With r2SCAN shifted to the HSE06 gap, we obtain for AgPdSbO₄ (No. 74) a static index of refraction (electronic only) of 2.23, an electronic part of the relative permittivity (ε_el) of 4.96, a refractive index at 589 nm of 2.39, a birefringence in the long-wavelength limit of 0.089, an optical anisotropy Δn (589 nm) of 0.065 and a threshold energy for direct absorption of 1 per micrometer of 2.49 eV.
Calculations on cerium europium silver telluride (CeEuAgTe₃) (No. 63) with r2SCAN+rVV10 shifted to the HSE06 gap yield a static index of refraction (electronic only) of 2.83, an electronic part of the relative permittivity (ε_el) of 7.99, a refractive index at 589 nm of 2.77, a birefringence in the long-wavelength limit of 0.075, an optical anisotropy Δn (589 nm) of 0.031 and a threshold energy for direct absorption of 1 per micrometer of 1.53 eV.
Calculations on cesium sodium cobalt oxide (Cs₂NaCoO₄) (No. 11) with r2SCAN+U shifted to the HSE06 gap yield a static index of refraction (electronic only) of 1.91, an electronic part of the relative permittivity (ε_el) of 3.64, a refractive index at 589 nm of 2.02, a birefringence in the long-wavelength limit of 0.061, an optical anisotropy Δn (589 nm) of 0.078 and an Abbe number of 8.0.
With r2SCAN shifted to the HSE06 gap, we obtain for sodium manganese chromium selenide (Na₃MnCr₃Se₈) (No. 166) a static index of refraction (electronic only) of 3.17, an electronic part of the relative permittivity (ε_el) of 10.0, a refractive index at 589 nm of 3.41, a birefringence in the long-wavelength limit of 0.579, an optical anisotropy Δn (589 nm) of 0.579 and a threshold energy for direct absorption of 1 per micrometer of 0.79 eV.
With r2SCAN+U shifted to the HSE06 gap, we obtain for V3O2F6 (P-1) a static index of refraction (electronic only) of 1.99, an electronic part of the relative permittivity (ε_el) of 3.95, a refractive index at 589 nm of 2.39, a birefringence in the long-wavelength limit of 0.742, an optical anisotropy Δn (589 nm) of 1.493 and a threshold energy for direct absorption of 1 per micrometer of 2.21 eV.
With r2SCAN+rVV10 shifted to the HSE06 gap, we obtain for C₄H₈ClF₂NO₂ (No. 14) a static index of refraction (electronic only) of 1.59, an electronic part of the relative permittivity (ε_el) of 2.53, a refractive index at 589 nm of 1.60, a birefringence in the long-wavelength limit of 0.092, an optical anisotropy Δn (589 nm) of 0.098 and an Abbe number of 63.
Calculations on Ag₂GeTe₃ (No. 9) with r2SCAN+rVV10 shifted to the HSE06 gap yield a static index of refraction (electronic only) of 3.87, an electronic part of the relative permittivity (ε_el) of 15.0, a refractive index at 589 nm of 3.04, a birefringence in the long-wavelength limit of 0.313, an optical anisotropy Δn (589 nm) of 0.306 and a threshold energy for direct absorption of 1 per micrometer of 0.51 eV.
Calculations on lead magnesium tin chloride (PbMgSn₂Cl₈) (No. 10) with r2SCAN shifted to the HSE06 gap+SOC yield a static index of refraction (electronic only) of 2.05, an electronic part of the relative permittivity (ε_el) of 4.21, a refractive index at 589 nm of 2.15, a birefringence in the long-wavelength limit of 0.042, an optical anisotropy Δn (589 nm) of 0.037 and an Abbe number of 14.
With r2SCAN+rVV10 shifted to the HSE06 gap, we obtain for PbN2I2 (C2/m) a static index of refraction (electronic only) of 2.16, an electronic part of the relative permittivity (ε_el) of 4.65, a refractive index at 589 nm of 2.30, a birefringence in the long-wavelength limit of 0.103, an optical anisotropy Δn (589 nm) of 0.129 and an Abbe number of 11.
With r2SCAN shifted to the HSE06 gap, we obtain for Ba₂NdSbO₆ (No. 225) (remark: 4f levels left out) a static index of refraction (electronic only) of 1.94, an electronic part of the relative permittivity (ε_el) of 3.77, a refractive index at 589 nm of 1.97, an Abbe number of 42, a threshold energy for direct absorption of 1 per micrometer of 6.30 eV and a theoretical excess of the optical onset over the energy gap of 0.60 eV.
With r2SCAN shifted to the HSE06 gap, we obtain for ThS2 (Fm-3m) a static index of refraction (electronic only) of 2.67, an electronic part of the relative permittivity (ε_el) of 7.13, a refractive index at 589 nm of 2.86, an Abbe number of 11, a threshold energy for direct absorption of 1 per micrometer of 3.52 eV and a theoretical excess of the optical onset over the energy gap of 0.18 eV.
With r2SCAN shifted to the HSE06 gap, we obtain for NaSmSiO₄ (No. 62) a static index of refraction (electronic only) of 1.68, an electronic part of the relative permittivity (ε_el) of 2.82, a refractive index at 589 nm of 1.70, a birefringence in the long-wavelength limit of 0.038, an optical anisotropy Δn (589 nm) of 0.041 and an Abbe number of 57.